Computed values

At the HISS level, near-interfacial V_O defect with one N atom added, a-ZrO2 on a-Al2O3 (distance from interface 1 into the amorphous Al2O3: 0.1 Å) (remark: one site in one model; a metastable level in HSE06; the same calculation in HSE06 missed its lab check) shows a +3/+2 trap level above the valence band edge of amorphous ZrO2 of 1.30 eV, a +2/+1 trap level above the valence band edge of amorphous ZrO2 of 2.53 eV and a +1/0 trap level above the valence band edge of amorphous ZrO2 of 2.18 eV.